DFT results

AlInNb₂O₈ (aluminum indium niobium oxide) (space group P2, no. 3) was studied in PBEsol, where its VRH shear modulus G equals 71.29 GPa, its Young's modulus (Voigt–Reuss–Hill average) equals 190.7 GPa, its highest Γ-point phonon frequency of the simulation cell equals 804.4 cm⁻¹, its ΔE_mix vs. P2/c InNbO₄ and P2/c AlNbO₄ equals 27.22 meV per atom, its ν_H equals 0.338 and its polycrystalline longitudinal sound velocity equals 7.139 km s⁻¹.
BaSr3Mg2As4 (space group Cm) was studied in MACE-MPA-0 (machine-learned potential), where its VRH shear modulus G equals 20.48 GPa, its Young's modulus (Voigt–Reuss–Hill average) equals 52.08 GPa, its ν_H equals 0.271, its polycrystalline longitudinal sound velocity equals 3.974 km s⁻¹, its polycrystalline shear wave velocity equals 2.227 km s⁻¹ and its Debye characteristic temperature from elastic data equals 237.2 K.
Within PBEsol, ordered AlAs₀.₂₅Sb₀.₇₅ (space group P3m1, no. 156) is found to have a VRH shear modulus G of 29.75 GPa, a Young's modulus (Voigt–Reuss–Hill average) of 75.97 GPa, a second-order elastic constant C11 of 99.76 GPa, a second-order elastic constant C12 of 38.54 GPa and a second-order elastic constant C13 of 29.13 GPa.
Al3InP2Sb2 (space group Cm) was studied in PBEsol, where its VRH shear modulus G equals 32.68 GPa, its Young's modulus (Voigt–Reuss–Hill average) equals 83.70 GPa, its highest Γ-point phonon frequency of the simulation cell equals 405.5 cm⁻¹, its ΔE_mix vs. Cm Al₂PSb and Cm In₂PSb equals 14.31 meV per atom, its ν_H equals 0.281 and its Vickers hardness (empirical model) equals 4.935 GPa.
intermetallic Ag₃Pt₅ (space group Amm2, no. 38) was studied in MACE-MPA-0 (machine-learned potential), where its VRH shear modulus G equals 42.10 GPa, its Young's modulus (Voigt–Reuss–Hill average) equals 115.5 GPa, its ν_H equals 0.372, its polycrystalline longitudinal sound velocity equals 3.538 km s⁻¹, its polycrystalline shear wave velocity equals 1.596 km s⁻¹ and its Debye characteristic temperature from elastic data equals 211.3 K.
GaIn₃P₃Sb (space group Pmm2, no. 25) was studied in MACE-MPA-0 (machine-learned potential), where its VRH shear modulus G equals 24.34 GPa, its Young's modulus (Voigt–Reuss–Hill average) equals 63.90 GPa, its ν_H equals 0.312, its Vickers hardness (empirical model) equals 3.676 GPa, its polycrystalline longitudinal sound velocity equals 4.309 km s⁻¹ and its polycrystalline shear wave velocity equals 2.251 km s⁻¹.
InAlTe₃ (indium aluminum telluride) (space group R32, no. 155) was studied in PET-OMAD-S (machine-learned potential), where its VRH shear modulus G equals 13.96 GPa, its Young's modulus (Voigt–Reuss–Hill average) equals 38.46 GPa, its second-order elastic constant C11 equals 78.23 GPa, its second-order elastic constant C12 equals 47.53 GPa, its second-order elastic constant C13 equals 35.85 GPa and its second-order elastic constant C33 equals 77.51 GPa.
NaAgTe (sodium silver telluride) (space group P6₃/mmc, no. 194) was studied in SevenNet-0 (machine-learned potential), where its VRH shear modulus G equals 8.18 GPa, its Young's modulus (Voigt–Reuss–Hill average) equals 22.42 GPa, its second-order elastic constant C11 equals 73.10 GPa, its second-order elastic constant C12 equals 55.30 GPa, its second-order elastic constant C13 equals 14.73 GPa and its second-order elastic constant C33 equals 21.34 GPa.
Within MACE-MPA-0 (machine-learned potential), LaPdGa₂Si (lanthanum palladium gallium silicide) (space group I4mm, no. 107) is found to have a VRH shear modulus G of 35.21 GPa, a Young's modulus (Voigt–Reuss–Hill average) of 92.10 GPa, a second-order elastic constant C11 of 116.1 GPa, a second-order elastic constant C12 of 50.68 GPa, a second-order elastic constant C13 of 65.46 GPa and a second-order elastic constant C33 of 127.3 GPa.
Ga2AlP2Sb (space group Cm) was studied in PBEsol, where its VRH shear modulus G equals 42.06 GPa, its Young's modulus (Voigt–Reuss–Hill average) equals 105.7 GPa, its ν_H equals 0.256, its Vickers hardness (empirical model) equals 6.351 GPa and its polycrystalline longitudinal sound velocity equals 5.487 km s⁻¹.
Within PET-OMat-S (machine-learned potential), intermetallic MnFe₂Al₃ (space group P4/mmm, no. 123) is found to have a VRH shear modulus G of 81.33 GPa, a Young's modulus (Voigt–Reuss–Hill average) of 207.7 GPa, a second-order elastic constant C11 of 224.1 GPa, a second-order elastic constant C12 of 111.7 GPa, a second-order elastic constant C13 of 133.9 GPa and a second-order elastic constant C33 of 190.3 GPa.
BeSSe₄Zn₄ (space group R3m, no. 160) was studied in MACE-MPA-0 (machine-learned potential), where its VRH shear modulus G equals 30.02 GPa, its Young's modulus (Voigt–Reuss–Hill average) equals 77.85 GPa, its second-order elastic constant C11 equals 110.6 GPa, its second-order elastic constant C12 equals 45.26 GPa, its second-order elastic constant C13 equals 34.56 GPa and its second-order elastic constant C33 equals 124.5 GPa.
intermetallic Pd₂In (space group R3m, no. 160) was studied in PET-OMAD-S (machine-learned potential), where its VRH shear modulus G equals 36.65 GPa, its Young's modulus (Voigt–Reuss–Hill average) equals 100.5 GPa, its second-order elastic constant C11 equals 142.7 GPa, its second-order elastic constant C12 equals 100.2 GPa, its second-order elastic constant C13 equals 119.1 GPa and its second-order elastic constant C33 equals 268.6 GPa.
intermetallic ScGaAl (space group P4/nmm, no. 129) was studied in MACE-MPA-0 (machine-learned potential), where its VRH shear modulus G equals 45.17 GPa, its Young's modulus (Voigt–Reuss–Hill average) equals 113.5 GPa, its second-order elastic constant C11 equals 127.1 GPa, its second-order elastic constant C12 equals 71.04 GPa, its second-order elastic constant C13 equals 39.54 GPa and its second-order elastic constant C33 equals 143.9 GPa.
PbZnS₂ (lead zinc sulfide) (space group Pmn2₁, no. 31) was studied in rVV10, where its VRH shear modulus G equals 10.42 GPa, its Young's modulus (Voigt–Reuss–Hill average) equals 27.46 GPa and its ν_H equals 0.318.
Within PET-OMAD-S (machine-learned potential), RhPdZn2 (space group P4/mmm) is found to have a VRH shear modulus G of 67.99 GPa, a Young's modulus (Voigt–Reuss–Hill average) of 179.7 GPa, a second-order elastic constant C11 of 277.4 GPa, a second-order elastic constant C12 of 84.72 GPa, a second-order elastic constant C13 of 143.9 GPa and a second-order elastic constant C33 of 207.6 GPa.